Compound	Symmetry	System	Method	Remark	Result
tetragonal Mn4 Pt5 Rh4	I4/m	-	r²SCAN	-	EFG asymmetry parameter η at the Rh site 0.34
orthorhombic Cr3 Fe1 Ta4	Pmmm	-	r²SCAN	-	TCW 309 K
monoclinic Ni₃Sn₄(001)/L10 MnPt(001) junction	-	-	r²SCAN+rVV10	-	ideal work of separation (W_sep) 3.46 J/m²
triclinic Bi1 O6 V1 Zn2	P1̄	vanadium-on-zinc antisite, Wyckoff position 2i (0.28, 0.39, 0.67)	r²SCAN with HSE06 band edges	-	charge-state transition level (−1/0) under the CBM 0.61 eV
Mg7Ag2Au2	Imm2	-	r²SCAN	-	principal EFG component Vzz at the Au site 5.34 ×10²¹ V/m²; EFG asymmetry parameter η at the Au site 0.83; magnitude of CQ(Au) 70.7 MHz; highest-frequency Au NQR line 39.2 MHz
tetragonal Al1 Pt1 Ta2	P4mm	-	r²SCAN	-	principal EFG component Vzz at the Pt site 1.03 ×10²¹ V/m²; EFG asymmetry parameter η at the Pt site 0.00
BiAlTeO6	P-31c	holes	HSE06 + spin-orbit coupling	-	maximum PF/τ at 300 K 8.2 ×10¹⁰ W/(m K² s)
Ba2SiP2	P21/c	-	r²SCAN+rVV10 shifted to the HSE06 gap	-	absorption coefficient at 589 nm from direct transitions 16 per μm; ideal solar cell efficiency for a 0.5 μm thick absorber with direct absorption only 19.2 %
SrCa2Se3	P-3m1	interstitial Sr, in the growth that favours it most	r²SCAN+rVV10 with HSE06 band edges	further charges may be stable	formation energy at the VBM for charge state +2 -1.10 eV; formation energy at the VBM for charge state +1 1.68 eV; formation energy at the VBM for charge state 0 4.60 eV
rhombohedral F6 Rb1 Te1	R3̄m	-	r²SCAN	-	distance to the convex hull 66 meV/atom; energy of cohesion 3.43 eV per atom; mass density 3.92 g cm⁻³; energy of formation including the spin-orbit interaction -2.378 eV per atom
BaAuSn2	Cmcm	-	r²SCAN	-	magnitude of CQ(Au) 48.5 MHz; highest-frequency Au NQR line 27.7 MHz
1L-SnS₂/1L-BiOI	-	-	HSE06 with a spin-orbit shift	-	calculated band gap Eg of BiOI 1.938 eV; calculated band gap Eg of SnS₂ 2.457 eV